Computed values

Task: estimate the r2SCAN + SOC + Boltzmann transport with a constant mean free path result for ZrCu2Zn (space group Fm-3m) (r2SCAN structure) (remark: not checked against measurements).
Answer: transverse orbital magnetoresistance Δρ/ρ (averaged over three axes, with field times mean free path at 100 T nm) 0.94 %, transverse orbital magnetoresistance Δρ/ρ (averaged over three axes, with field times mean free path at 1000 T nm) 46 %, longitudinal orbital magnetoresistance Δρ/ρ (averaged over three axes, with field times mean free path at 100 T nm) 0.24 % and longitudinal orbital magnetoresistance Δρ/ρ (averaged over three axes, with field times mean free path at 1000 T nm) 5.2 %

Task: estimate the r2SCAN + SOC + Boltzmann transport with a constant mean free path result for rutile PtO2 (DFT-r2SCAN optimised crystal structure) (remark: not checked against measurements; it has a gap, or nearly one, in some functional, so may be no metal; the lattice has imaginary phonons at 295 K in one or more functionals).
Answer: transverse orbital magnetoresistance Δρ/ρ (averaged over three axes, with field times mean free path at 100 T nm) 0.89 %, transverse orbital magnetoresistance Δρ/ρ (averaged over three axes, with field times mean free path at 1000 T nm) 50 %, longitudinal orbital magnetoresistance Δρ/ρ (averaged over three axes, with field times mean free path at 100 T nm) 0.39 % and longitudinal orbital magnetoresistance Δρ/ρ (averaged over three axes, with field times mean free path at 1000 T nm) 13 %

Q: What does PBEsol + Boltzmann transport with a constant mean free path give for Al3Pd2Ca (space group P6/mmm, #191) (DFT-r2SCAN optimised crystal structure) (remark: not checked against measurements)?
A: The transverse orbital magnetoresistance Δρ/ρ (averaged over three axes, with field times mean free path at 100 T nm) is 8.0 %, the transverse orbital magnetoresistance Δρ/ρ (averaged over three axes, with field times mean free path at 1000 T nm) is 130 %, the longitudinal orbital magnetoresistance Δρ/ρ (averaged over three axes, with field times mean free path at 100 T nm) is 3.4 % and the longitudinal orbital magnetoresistance Δρ/ρ (averaged over three axes, with field times mean free path at 1000 T nm) is 37 %.

Task: estimate the PBEsol + Boltzmann transport with a constant mean free path result for In4IrBa (space group Pmma, #51) (relaxed using the r2SCAN functional, b the shortest axis and a the longest) (remark: not checked against measurements).
Answer: transverse orbital magnetoresistance Δρ/ρ (averaged over three axes, with field times mean free path at 100 T nm) 2.1 %, transverse orbital magnetoresistance Δρ/ρ (averaged over three axes, with field times mean free path at 1000 T nm) 63 %, longitudinal orbital magnetoresistance Δρ/ρ (averaged over three axes, with field times mean free path at 100 T nm) 0.54 % and longitudinal orbital magnetoresistance Δρ/ρ (averaged over three axes, with field times mean free path at 1000 T nm) 11 %

Task: estimate the r2SCAN + SOC + Boltzmann transport with a constant mean free path result for NiLuC2 (space group Amm2, #38) (r2SCAN-optimized geometry with lattice parameters a < b < c) (remark: not checked against measurements; the lattice has imaginary phonons at 295 K in one or more functionals).
Answer: transverse orbital magnetoresistance Δρ/ρ (averaged over three axes, with field times mean free path at 100 T nm) 0.44 %, transverse orbital magnetoresistance Δρ/ρ (averaged over three axes, with field times mean free path at 1000 T nm) 20 %, longitudinal orbital magnetoresistance Δρ/ρ (averaged over three axes, with field times mean free path at 100 T nm) 0.19 % and longitudinal orbital magnetoresistance Δρ/ρ (averaged over three axes, with field times mean free path at 1000 T nm) 11 %

Q: What does LAK + Boltzmann transport with a constant mean free path give for Na3B20 (space group Cmmm, #65) (r2SCAN cell and atomic positions, with b > a > c) (remark: not checked against measurements)?
A: The transverse orbital magnetoresistance Δρ/ρ (averaged over three axes, with field times mean free path at 100 T nm) is 1.8 %, the transverse orbital magnetoresistance Δρ/ρ (averaged over three axes, with field times mean free path at 1000 T nm) is 45 %, the longitudinal orbital magnetoresistance Δρ/ρ (averaged over three axes, with field times mean free path at 100 T nm) is 0.43 % and the longitudinal orbital magnetoresistance Δρ/ρ (averaged over three axes, with field times mean free path at 1000 T nm) is 8.4 %.

Task: estimate the PBEsol + Boltzmann transport with a constant mean free path result for costibite CoSbS (space group Pmn2_1, #31) (r2SCAN-optimized geometry with lattice parameters a < b < c) (remark: not checked against measurements; it has a gap, or nearly one, in some functional, so may be no metal).
Answer: transverse orbital magnetoresistance Δρ/ρ (averaged over three axes, with field times mean free path at 100 T nm) 1.1 %, transverse orbital magnetoresistance Δρ/ρ (averaged over three axes, with field times mean free path at 1000 T nm) 65 %, longitudinal orbital magnetoresistance Δρ/ρ (averaged over three axes, with field times mean free path at 100 T nm) 0.12 % and longitudinal orbital magnetoresistance Δρ/ρ (averaged over three axes, with field times mean free path at 1000 T nm) 4.4 %

Task: estimate the PBEsol + Boltzmann transport with a constant mean free path result for L12 Pd3Y (space group Pm-3m, #221) (DFT-r2SCAN optimised crystal structure) (remark: not checked against measurements).
Answer: transverse orbital magnetoresistance Δρ/ρ (averaged over three axes, with field times mean free path at 100 T nm) 0.81 %, transverse orbital magnetoresistance Δρ/ρ (averaged over three axes, with field times mean free path at 1000 T nm) 23 %, longitudinal orbital magnetoresistance Δρ/ρ (averaged over three axes, with field times mean free path at 100 T nm) 0.31 % and longitudinal orbital magnetoresistance Δρ/ρ (averaged over three axes, with field times mean free path at 1000 T nm) 11 %

Q: What does HSE06 + Boltzmann transport with a constant mean free path give for PtBaGe3 (space group I4mm, #107) (DFT-r2SCAN optimised crystal structure) (remark: not checked against measurements)?
A: The transverse orbital magnetoresistance Δρ/ρ (averaged over three axes, with field times mean free path at 100 T nm) is 1.5 %, the transverse orbital magnetoresistance Δρ/ρ (averaged over three axes, with field times mean free path at 1000 T nm) is 40 %, the longitudinal orbital magnetoresistance Δρ/ρ (averaged over three axes, with field times mean free path at 100 T nm) is 0.68 % and the longitudinal orbital magnetoresistance Δρ/ρ (averaged over three axes, with field times mean free path at 1000 T nm) is 13 %.

Task: estimate the PBEsol + Boltzmann transport with a constant mean free path result for Zr2CuSi4 (space group Cmcm) (r2SCAN structure, axes c < a < b) (remark: not checked against measurements).
Answer: transverse orbital magnetoresistance Δρ/ρ (averaged over three axes, with field times mean free path at 100 T nm) 3.3 %, transverse orbital magnetoresistance Δρ/ρ (averaged over three axes, with field times mean free path at 1000 T nm) 86 %, longitudinal orbital magnetoresistance Δρ/ρ (averaged over three axes, with field times mean free path at 100 T nm) 1.3 % and longitudinal orbital magnetoresistance Δρ/ρ (averaged over three axes, with field times mean free path at 1000 T nm) 19 %

Task: estimate the r2SCAN + Boltzmann transport with a constant mean free path result for Heusler SnNi2Mg (DFT-r2SCAN optimised crystal structure) (remark: not checked against measurements).
Answer: transverse orbital magnetoresistance Δρ/ρ (averaged over three axes, with field times mean free path at 100 T nm) 0.77 %, transverse orbital magnetoresistance Δρ/ρ (averaged over three axes, with field times mean free path at 1000 T nm) 19 %, longitudinal orbital magnetoresistance Δρ/ρ (averaged over three axes, with field times mean free path at 100 T nm) 0.15 % and longitudinal orbital magnetoresistance Δρ/ρ (averaged over three axes, with field times mean free path at 1000 T nm) 6.2 %

Task: estimate the PBEsol + Boltzmann transport with a constant mean free path result for Sc2AlSi2 (space group P4/mbm) (r2SCAN structure) (remark: not checked against measurements).
Answer: transverse orbital magnetoresistance Δρ/ρ (averaged over three axes, with field times mean free path at 100 T nm) 1.7 %, transverse orbital magnetoresistance Δρ/ρ (averaged over three axes, with field times mean free path at 1000 T nm) 30 %, longitudinal orbital magnetoresistance Δρ/ρ (averaged over three axes, with field times mean free path at 100 T nm) 0.97 % and longitudinal orbital magnetoresistance Δρ/ρ (averaged over three axes, with field times mean free path at 1000 T nm) 18 %

Q: What does HSE06 + Boltzmann transport with a constant mean free path give for ReY3B7 (space group Cmcm, #63) (crystal structure from r2SCAN, cell edges a, c, b in order of increasing length) (remark: not checked against measurements)?
A: The transverse orbital magnetoresistance Δρ/ρ (averaged over three axes, with field times mean free path at 100 T nm) is 2.8 %, the transverse orbital magnetoresistance Δρ/ρ (averaged over three axes, with field times mean free path at 1000 T nm) is 84 %, the longitudinal orbital magnetoresistance Δρ/ρ (averaged over three axes, with field times mean free path at 100 T nm) is 1.1 % and the longitudinal orbital magnetoresistance Δρ/ρ (averaged over three axes, with field times mean free path at 1000 T nm) is 19 %.

Task: estimate the r2SCAN + SOC + Boltzmann transport with a constant mean free path result for ZnAu3 (R2) (r²SCAN geometry, cell setting with c < b < a) (remark: not checked against measurements).
Answer: transverse orbital magnetoresistance Δρ/ρ (averaged over three axes, with field times mean free path at 100 T nm) 5.6 %, transverse orbital magnetoresistance Δρ/ρ (averaged over three axes, with field times mean free path at 1000 T nm) 100 %, longitudinal orbital magnetoresistance Δρ/ρ (averaged over three axes, with field times mean free path at 100 T nm) 2.7 % and longitudinal orbital magnetoresistance Δρ/ρ (averaged over three axes, with field times mean free path at 1000 T nm) 38 %

Q: What does HSE06 + Boltzmann transport with a constant mean free path give for θ-Ga2Cu (space group P4/mmm, #123) (DFT-r2SCAN optimised crystal structure) (remark: not checked against measurements)?
A: The transverse orbital magnetoresistance Δρ/ρ (averaged over three axes, with field times mean free path at 100 T nm) is 0.84 %, the transverse orbital magnetoresistance Δρ/ρ (averaged over three axes, with field times mean free path at 1000 T nm) is 32 %, the longitudinal orbital magnetoresistance Δρ/ρ (averaged over three axes, with field times mean free path at 100 T nm) is 0.31 % and the longitudinal orbital magnetoresistance Δρ/ρ (averaged over three axes, with field times mean free path at 1000 T nm) is 11 %.

Q: What does r2SCAN + SOC + Boltzmann transport with a constant mean free path give for IrLaAs (space group I4_1md, #109) (DFT-r2SCAN optimised crystal structure) (remark: not checked against measurements)?
A: The transverse orbital magnetoresistance Δρ/ρ (averaged over three axes, with field times mean free path at 100 T nm) is 2.0 %, the transverse orbital magnetoresistance Δρ/ρ (averaged over three axes, with field times mean free path at 1000 T nm) is 48 %, the longitudinal orbital magnetoresistance Δρ/ρ (averaged over three axes, with field times mean free path at 100 T nm) is 0.52 % and the longitudinal orbital magnetoresistance Δρ/ρ (averaged over three axes, with field times mean free path at 1000 T nm) is 10 %.